iron disilicide in P4/mmm, tetragonal, Sc replacing Fe, 12.5% Sc / LDA / average DOS within approximately ±0.4 eV of the Fermi level: 0.526 states/eV per atom / M_tot per cell: 0.025 μ_B / max. atomic spin moment ms: 0.004 μ_B
Sc4SnC2Se in P-6m2, hexagonal, neutral vacancy on the Sc sublattice (site 2 of 2), 32-atom cell / r2SCAN+SOC / average DOS within approximately ±0.4 eV of the Fermi level: 0.261 states/eV per atom
antimony phosphide in P-1, triclinic / r2SCAN-L / average DOS within approximately ±0.4 eV of the Fermi level: 0.203 states/eV per atom
Ba4CaAl5Sn in P-6m2, hexagonal, neutral Ba self-interstitial, 33-atom cell / r2SCAN+SOC / average DOS within approximately ±0.4 eV of the Fermi level: 0.326 states/eV per atom
Sc3InO2 in Pmmn, orthorhombic / HISS+SOC / average DOS within approximately ±0.4 eV of the Fermi level: 0.228 states/eV per atom
Ta3Nb4CN6 in I4mm, Sb substituting for Nb (site 3 of 4), 12.5% Sb / HISS / average DOS within approximately ±0.4 eV of the Fermi level: 0.295 states/eV per atom
A15 trivanadium silicide in Pm-3n, cubic / vdW-DF-cx / average DOS within approximately ±0.4 eV of the Fermi level: 1.262 states/eV per atom
InNiO3 in Pnma / r2SCAN (remark: doubtful: two programs disagree under PBEsol) / average DOS within approximately ±0.4 eV of the Fermi level: 0.150 states/eV per atom
Ta2N in P-31m, Bi substituting for Ta, 1 in 18 / r2SCAN / average DOS within approximately ±0.4 eV of the Fermi level: 0.382 states/eV per atom
BaPtAl2 in R3m, rhombohedral, neutral vacancy on the Al sublattice (site 1 of 2), 32-atom cell / v2-sregTM / average DOS within approximately ±0.4 eV of the Fermi level: 0.661 states/eV per atom
Sc8C4N in R-3m, rhombohedral / r2SCAN (remark: doubtful: the average over energy may be far from the value at the Fermi level itself, and can even change the other way) / average DOS within approximately ±0.4 eV of the Fermi level: 0.506 states/eV per atom
Hf4FeSi in P4/mcc / HSE12s / average DOS within approximately ±0.4 eV of the Fermi level: 0.746 states/eV per atom
La8Sn5P in I-4, tetragonal, Pb replacing Sn (site 1 of 2), 1 in 10 / PBEsol / average DOS within approximately ±0.4 eV of the Fermi level: 0.745 states/eV per atom
palladosilicide (palladium silicide), Re replacing Si (site 2 of 2), 5.56% Re / PBEsol / average DOS within approximately ±0.4 eV of the Fermi level: 0.263 states/eV per atom
HfPt5Al in P4/mmm, neutral Al interstitial, 28-atom cell / HSE06 / average DOS within approximately ±0.4 eV of the Fermi level: 0.088 states/eV per atom
La2AlSi in Pmc21, orthorhombic, Ge replacing Si, 1 in 8 / HSEsol / average DOS within approximately ±0.4 eV of the Fermi level: 0.709 states/eV per atom